| Formula | Symmetry | Theory | Remark | Mixing energy relative to Ni4TiSiO8 and Zn4TiSiO8 in the F-43m structure [meV/atom] |
|---|---|---|---|---|
| ZnNi3TiSiO8 | R3m | PBE+U | doubtful: it includes the strain energy of another functional's geometry | 0.225 |